Calculated properties

## Co3Si, (100) slab, ~8 Å thick, outermost Co replaced by Fe
r2SCAN results
remark: doubtful: the cells may differ in a second way, such as a distortion that only some of them made, so their differences needn't come from the stated change
work function: 4.5 eV

## W6Ni7 (R-3m), (10-11) surface, 8.0 Å film
PBEsol results
work function: 4.7 eV

## tetragonal Pd7In (I4/mmm), (1 0 0) facet, 3.9 Å thick
PBEsol results
work function: 5.1 eV

## MgIr2Sn2, (10-10) slab, roughly 12 angstroms thick, using the ordered phase's crystallographic axes, outermost iridium atoms replaced by cobalt
PBEsol results
work function: 4.4 eV

## cubic MgZrPtAg (F-43m), (1 1 0) facet, 9.3 Å thick
r2SCAN results
work function: 4.0 eV

## tetragonal HfZr2Ga2 (P4/mbm), (1 0 0) facet, 10.8 Å thick
r2SCAN+SOC results
work function: 3.8 eV

## tetragonal TiCu8 (I4/mmm), (1 1 0) facet, 10.9 Å thick
PBEsol results
work function: 4.6 eV

## trigonal PoSbBr (P3m1), nanosheet, 3 monolayers
r2SCAN+D3(BJ) results
remark: doubtful
work function: 6.5 eV

## TaNbCrRu, (110) slab, ~11 Å thick, outermost Cr replaced by Ti
PBEsol results
work function: 4.5 eV

## NiSiO3 (C2/c), (001) surface, 4.9 Å film
optB88-vdW results
work function: 5.9 eV

## rhombohedral V3Mo2 (R-3m), (11-20) facet, 4.2 Å thick
r2SCAN+SOC results
work function: 4.5 eV

## orthorhombic TaAsTe (Immm), (0 0 1) facet, 19.3 Å thick
MS0 results
work function: 4.8 eV

## orthorhombic WSnS4 (Pmmn), nanosheet, 1L
vdW-DF3-opt1 results
work function: 6.1 eV

## tetragonal CrFe2Al (P4/mmm), (1 1 0) facet, 7.8 Å thick
rev-vdW-DF2 results
work function: 5.0 eV

## Hf3Ru2Pd, (101) film, about 12 Å thick ({310} on the underlying cubic axes), with Fe for the outermost Ru
HSE06 results
remark: doubtful
work function: 3.9 eV

## La6PtSe5 (C2/m), (010) surface, 19.1 Å film
HSE06 results
remark: doubtful: this k-mesh is coarse for a metal
work function: 2.5 eV